Calculated properties

Q: What does PBE0-D3(BJ) give for the gas-phase reaction Cu(acac)2 → Cu(CH3C(O)CHCO)(acac) + CH3 (acac: acetylacetonate) (remark: not checked against measurements)?
A: The ΔH_rxn at 298 K is 323.3 kJ/mol and the ΔrS(298 K, 1 bar) is 184 J/(mol K).

Task: estimate the ωB97M-V//ωB97X-D3(BJ) result for the exchange reaction HfF4(g) + Al(CH3)2Cl(g) → HfClF3(g) + Al(CH3)2F(g) (remark: not checked against measurements).
Answer: heat of reaction ΔH at 298 K -1.2 kJ/mol, ΔG of reaction at 100 °C and 1 bar -6.3 kJ/mol, ΔG of reaction at 200 °C and 1 bar -7.5 kJ/mol, ΔG of reaction at 300 °C and 1 bar -8.8 kJ/mol and ΔG of reaction at 400 °C and 1 bar -10.0 kJ/mol

Q: What does r²SCAN-D4//PBE0-D3(BJ) give for the gas-phase reaction SbH2(NHMe) → SbH3 + HN=CH2 (remark: not checked against measurements)?
A: The heat of reaction at 298 K (ΔH, negative if exothermic) is 91.2 kJ/mol.

Q: What does PBE0-D3(BJ)//ωB97X-D3(BJ) give for the gas-phase silylation Ru(CH3)Cp(CO)2 + SiH4 → Ru(SiH3)(CH3)(CO)2 + CpH (remark: not checked against measurements)?
A: The heat of reaction ΔH at 298 K is 168.0 kJ/mol.

Q: What does CCSD(T)//PBE0-D3(BJ) give for the gas-phase reaction WO2F → WOF + O (remark: not checked against measurements)?
A: The ΔH_rxn at 298 K is 685.2 kJ/mol.

Task: estimate the ωB97M-V//PBE0-D3(BJ) result for the gas-phase reaction MoO2HBr → MoO2 + HBr (remark: not checked against measurements).
Answer: heat of reaction at 298 K (ΔH, negative if exothermic) 303.1 kJ/mol, reaction Gibbs free energy at 298 K and 1 bar 259 kJ/mol, reaction Gibbs free energy at 500 K and 1 bar 229 kJ/mol and reaction Gibbs free energy at 700 K and 1 bar 200 kJ/mol

Task: estimate the r²SCAN-D4//ωB97X-D3(BJ) result for the gas-phase protolysis SiH3N(CH3)2 + HCl → SiH3Cl + HN(CH3)2.
Answer: heat of reaction ΔH at 298 K -42.3 kJ/mol

Q: What does CCSD(T)//ωB97X-D3(BJ) give for the gas-phase protolysis RhCl(PF3)2 + HCOOH → Rh(HCOO)(PF3)2 + HCl (remark: the same calculation in ωB97M-V missed its lab check on transition metals' reaction enthalpies)?
A: The heat of reaction ΔH at 298 K is -29.5 kJ/mol.

Q: What does r²SCAN-D4//ωB97X-D3(BJ) give for the gas-phase oxidative addition Pt(PF3)3 + H2O → PtH(OH)(PF3)3 (remark: the same calculation in ωB97M-V missed its lab check on transition metals' reaction enthalpies; a species has a lower, rearranged form)?
A: The heat of reaction ΔH at 298 K is 77.1 kJ/mol.

Task: estimate the PBE0-D3(BJ)//ωB97X-D3(BJ) result for the gas-phase reaction SiHCl3 + (CH3)2NNH2 → SiCl3NHN(CH3)2 + H2.
Answer: heat of reaction ΔH at 298 K -64.9 kJ/mol

Task: estimate the ωB97M-V//ωB97X-D3(BJ) result for the addition reaction MoOCl4 + SiH4 → MoH(SiH3O)Cl4 in the gas phase (remark: not checked against measurements; a species has a lower, rearranged form).
Answer: heat of reaction ΔH at 298 K 0.1 kJ/mol, ΔG of reaction at 100 °C and 1 bar 48.7 kJ/mol, ΔG of reaction at 200 °C and 1 bar 62.3 kJ/mol, ΔG of reaction at 300 °C and 1 bar 75.8 kJ/mol and ΔG of reaction at 400 °C and 1 bar 89.1 kJ/mol

Q: What does PBE0-D3(BJ) give for the gas-phase reaction Ru(Me-amd)2(CO)2 → RuH(Me-amd)(CO)2 + CH3NC(CH3)NCH2 (Me-amd: N,N'-dimethylacetamidinate) (remark: not checked against measurements)?
A: The ΔH_rxn at 298 K is 201.2 kJ/mol and the ΔrS(298 K, 1 bar) is 204 J/(mol K).

Q: What does ωB97M-V//PBE0-D3(BJ) in PySCF give for the gas-phase reaction SiMe3(NMe2) + H2O → SiMe3(OH) + HNMe2 (remark: not checked against measurements)?
A: The heat of reaction at 298 K (ΔH, negative if exothermic) is -44.6 kJ/mol.

Q: What does r²SCAN-D4//PBE0-D3(BJ) give for the gas-phase reaction Si(NHEt)(OMe)3 → SiH(OMe)3 + HN=CHMe (remark: not checked against measurements)?
A: The heat of reaction at 298 K (ΔH, negative if exothermic) is 165.4 kJ/mol.

Q: What does rev-vdW-DF2//PBE0-D3(BJ) give for the gas-phase reaction Ti(N(CH3)2)4 → TiH(N(CH3)2)3 + CH3NCH2 (remark: not checked against measurements)?
A: The ΔH_rxn at 298 K is 185.3 kJ/mol.

Task: estimate the r²SCAN-D4//ωB97X-D3(BJ) result for gas-phase H2O activation by Ru(dmbd)(CO)2 to form the oxidative addition product RuH(dmbd)(OH)(CO)2 (dmbd: 2,3-dimethylbutadiene) (remark: the same calculation in ωB97M-V missed its lab check on transition metals' reaction enthalpies; a species has a lower, rearranged form).
Answer: heat of reaction ΔH at 298 K -2.4 kJ/mol

Q: What does r²SCAN-D4//PBE0-D3(BJ) give for the gas-phase reaction AlH2(OSiMe3) → AlH + SiMe3(OH) (remark: not checked against measurements)?
A: The heat of reaction at 298 K (ΔH, negative if exothermic) is 295.8 kJ/mol.

Task: estimate the PBE0-D3(BJ)//ωB97X-D3(BJ) result for the gas-phase ligand exchange Cu(acac)2 + SiH2Cl2 → Cu(acac)Cl + SiH2ClOC(CH3)(CHC(CH3)(O)) (acac: acetylacetonate) (remark: not checked against measurements).
Answer: heat of reaction ΔH at 298 K 30.9 kJ/mol

Q: What does ωB97M-V//ωB97X-D3(BJ) give for the gas-phase conversion of WF6 to W(SiH3)F5 via silylation by Si2H6 with release of SiH3F (remark: not checked against measurements)?
A: The heat of reaction ΔH at 298 K is 29.2 kJ/mol, the ΔG of reaction at 100 °C and 1 bar is 17.9 kJ/mol, the ΔG of reaction at 200 °C and 1 bar is 15.5 kJ/mol, the ΔG of reaction at 300 °C and 1 bar is 13.4 kJ/mol and the ΔG of reaction at 400 °C and 1 bar is 11.3 kJ/mol.

Task: estimate the CCSD(T)//ωB97X-D3(BJ) result for the gas-phase abstraction SiH(CH3)3 + OH → Si(CH3)3 + H2O.
Answer: heat of reaction ΔH at 298 K -99.2 kJ/mol

Task: estimate the PW6B95-D3(BJ)//ωB97X-D3(BJ) result for the exchange reaction In(CH3)3(g) + AlH(CH3)2(g) → InH(CH3)2(g) + Al(CH3)3(g) (remark: not checked against measurements).
Answer: heat of reaction ΔH at 298 K -24.0 kJ/mol

Task: estimate the ωB97M-V//PBE0-D3(BJ) result for the gas-phase reaction ZrCl4 + HF → ZrFCl3 + HCl (remark: not checked against measurements).
Answer: heat of reaction at 298 K (ΔH, negative if exothermic) -26.0 kJ/mol, reaction Gibbs free energy at 298 K and 1 bar -30 kJ/mol, reaction Gibbs free energy at 500 K and 1 bar -34 kJ/mol and reaction Gibbs free energy at 700 K and 1 bar -38 kJ/mol

Q: What does CCSD(T)//PBE0-D3(BJ) give for the gas-phase reaction Al(C2H5)2(acac) → AlH(C2H5)(acac) + C2H4 (acac: acetylacetonate) (remark: not checked against measurements)?
A: The ΔH_rxn at 298 K is 117.2 kJ/mol.

Q: What does PW6B95-D3(BJ)//ωB97X-D3(BJ) give for the gas-phase conversion of NbF5 to Nb(SiH3)F4 via silylation by SiH4 with release of HF (remark: not checked against measurements)?
A: The heat of reaction ΔH at 298 K is 152.2 kJ/mol.